Computed values

- tetragonal BiAsO4 (space group I41/a, #88), -1% biaxial strain in the (001) plane: GGA-PBE lattice constant a 5.107 Å, lattice constant c 12.00 Å, density 7.382 g/cm³, mean distance to the nearest neighbour 1.846 Å, shortest distance from Bi to its first shell of neighbours 2.417 Å, longest distance from Bi to its first shell of neighbours 2.547 Å [experiment: unstrained BiAsO4 (tetragonal, I41/a): a = 5.09, c = 11.724 Å; unstrained BiAsO4 (tetrarooseveltite, scheelite type, I41/a): density = 7.64 g/cm³ (from X-ray cell)]
- trigonal AlMoTiC (space group P-3m1, #164), at 6 GPa: GGA-PBEsol lattice constant a 2.984 Å, lattice constant c 13.32 Å, density 5.907 g/cm³, mean distance to the nearest neighbour 2.242 Å, shortest distance from Ti to its first shell of neighbours 2.070 Å, longest distance from Ti to its first shell of neighbours 2.070 Å
- monoclinic Mo5W (space group C2/m, #12), +1% biaxial strain in the (100) plane: r²SCAN lattice constant a 9.430 Å, lattice constant b 4.513 Å, lattice constant c 5.521 Å, density 11.54 g/cm³, mean distance to the nearest neighbour 2.711 Å, shortest distance from W to its first shell of neighbours 2.717 Å
- trigonal WNbS3Se (space group P3m1, #156): rev-vdW-DF2 lattice constant a 3.280 Å, lattice constant c 12.38 Å, density 6.507 g/cm³, mean distance to the nearest neighbour 2.467 Å
- AgS (space group C2/c), -0.8% biaxial strain in the (001) plane: GGA-PBEsol lattice constant a 6.006 Å, lattice constant b 4.195 Å, lattice constant c 6.253 Å, density 6.155 g/cm³, mean distance to the nearest neighbour 2.412 Å, shortest distance from S to its first shell of neighbours 2.412 Å
- monoclinic CoMnSb2As2 (space group Pm, #6), at 16 GPa: GGA-PBE lattice constant a 5.432 Å, lattice constant b 2.943 Å, lattice constant c 6.077 Å, density 8.670 g/cm³, mean distance to the nearest neighbour 2.374 Å, shortest distance from Mn to its first shell of neighbours 2.320 Å
- trigonal MoTaSe3Te (space group P3m1, #156), -0.5% uniaxial strain along [1-100]: rev-vdW-DF2 lattice constant a 3.419 Å, lattice constant c 13.24 Å, density 7.920 g/cm³, mean distance to the nearest neighbour 2.604 Å, shortest distance from Se to its first shell of neighbours 2.563 Å, longest distance from Se to its first shell of neighbours 2.581 Å
- tetragonal AlGaScN3 (space group I4mm, #107): GGA-PBE lattice constant a 3.079 Å, lattice constant c 12.73 Å, density 5.055 g/cm³, mean distance to the nearest neighbour 2.043 Å
- orthorhombic VLaO3 (space group Pnma, #62), spins ferromagnetic: GGA-PBE lattice constant a 5.591 Å, lattice constant b 7.888 Å, lattice constant c 5.546 Å, density 6.458 g/cm³, mean distance to the nearest neighbour 2.092 Å [experiment: VLaO3 (perovskite, Pnma): a = 7.842 Å (doubled cubic or pseudocubic cell, 8 ABX3 formulas, on the paper's own axes)]
- trigonal ordered Sn0.25Si0.25Ge0.5 (space group P3m1, #156), +3% biaxial strain in the (0001) plane: LDA lattice constant a 4.186 Å, lattice constant c 6.682 Å, density 4.782 g/cm³, mean distance to the nearest neighbour 2.505 Å, shortest distance from Si to its first shell of neighbours 2.516 Å, longest distance from Si to its first shell of neighbours 2.591 Å
- monoclinic CdBa3F8 (space group Pm, #6), +2.4% uniaxial strain along [100]: GGA-PBEsol lattice constant a 6.772 Å, lattice constant b 3.965 Å, lattice constant c 7.464 Å, density 5.619 g/cm³, mean distance to the nearest neighbour 2.431 Å, shortest distance from Ba to its first shell of neighbours 2.490 Å
- CuPt-ordered Ga0.5Al0.5As (space group R3m, #160): GGA-PBE lattice constant a 4.060 Å, lattice constant c 19.88 Å, density 4.328 g/cm³, mean distance to the nearest neighbour 2.484 Å, shortest distance from Al to its first shell of neighbours 2.481 Å, longest distance from Al to its first shell of neighbours 2.483 Å